DFT results

[r²SCAN] RaTc2P2 in I4/mmm: reflectivity for light of wavelength 450 nm = 31 %, reflectivity for light of wavelength 550 nm = 39 %, reflectivity for light of wavelength 633 nm = 47 %, reflectivity for light of wavelength 650 nm = 48 %
[r²SCAN] Ba3Au2Sn7 in Cmmm: reflectivity for light of wavelength 450 nm = 51 %, reflectivity for light of wavelength 550 nm = 58 %, reflectivity for light of wavelength 633 nm = 61 %, reflectivity for light of wavelength 650 nm = 62 %
[r²SCAN] CrCoAs in P-62m: reflectivity for light of wavelength 450 nm = 51 %, reflectivity for light of wavelength 550 nm = 49 %, reflectivity for light of wavelength 633 nm = 49 %, reflectivity for light of wavelength 650 nm = 48 %
[r²SCAN] Y3Pt12Zn in P4/mmm: reflectivity for light of wavelength 450 nm = 66 %, reflectivity for light of wavelength 550 nm = 58 %, reflectivity for light of wavelength 633 nm = 50 %, reflectivity for light of wavelength 650 nm = 49 %
[r²SCAN] La2MgCu3 in P-3m1: reflectivity for light of wavelength 450 nm = 47 %, reflectivity for light of wavelength 550 nm = 58 %, reflectivity for light of wavelength 633 nm = 59 %, reflectivity for light of wavelength 650 nm = 58 %
[r2SCAN+rVV10] AgSe in Cmcm: reflectivity for light of wavelength 450 nm = 25 %, reflectivity for light of wavelength 550 nm = 22 %, reflectivity for light of wavelength 633 nm = 20 %, reflectivity for light of wavelength 650 nm = 21 %
[r²SCAN] Ba2PtAuZn6 in Fm-3m: reflectivity for light of wavelength 450 nm = 56 %, reflectivity for light of wavelength 550 nm = 50 %, reflectivity for light of wavelength 633 nm = 47 %, reflectivity for light of wavelength 650 nm = 46 %
[r²SCAN] RuRhGaSn in F-43m: reflectivity for light of wavelength 450 nm = 40 %, reflectivity for light of wavelength 550 nm = 56 %, reflectivity for light of wavelength 633 nm = 50 %, reflectivity for light of wavelength 650 nm = 49 %
[r²SCAN] Ca2Rh3Ir2B4 in Fmmm: reflectivity for light of wavelength 450 nm = 45 %, reflectivity for light of wavelength 550 nm = 48 %, reflectivity for light of wavelength 633 nm = 52 %, reflectivity for light of wavelength 650 nm = 53 %
[r²SCAN] SrNi3B in Imma: reflectivity for light of wavelength 450 nm = 51 %, reflectivity for light of wavelength 550 nm = 59 %, reflectivity for light of wavelength 633 nm = 60 %, reflectivity for light of wavelength 650 nm = 60 %
[r²SCAN] Y2InSn in Amm2: reflectivity for light of wavelength 450 nm = 40 %, reflectivity for light of wavelength 550 nm = 42 %, reflectivity for light of wavelength 633 nm = 43 %, reflectivity for light of wavelength 650 nm = 42 %
[r2SCAN+rVV10] CaAgSn2Se4 in P2/m: reflectivity for light of wavelength 450 nm = 38 %, reflectivity for light of wavelength 550 nm = 34 %, reflectivity for light of wavelength 633 nm = 32 %, reflectivity for light of wavelength 650 nm = 31 %
[r²SCAN] YCo2Al9 in P6/mmm: reflectivity for light of wavelength 450 nm = 55 %, reflectivity for light of wavelength 550 nm = 61 %, reflectivity for light of wavelength 633 nm = 61 %, reflectivity for light of wavelength 650 nm = 62 %
[r²SCAN] Sr2PtZn3 in Fmmm: reflectivity for light of wavelength 450 nm = 50 %, reflectivity for light of wavelength 550 nm = 62 %, reflectivity for light of wavelength 633 nm = 60 %, reflectivity for light of wavelength 650 nm = 61 %
[r²SCAN] Y3Au3Al8 in C2/m: reflectivity for light of wavelength 450 nm = 56 %, reflectivity for light of wavelength 550 nm = 57 %, reflectivity for light of wavelength 633 nm = 57 %, reflectivity for light of wavelength 650 nm = 57 %
[r²SCAN] CuAl2S4 in I-42m: reflectivity for light of wavelength 450 nm = 13 %, reflectivity for light of wavelength 550 nm = 10 %, reflectivity for light of wavelength 633 nm = 8 %, reflectivity for light of wavelength 650 nm = 9 %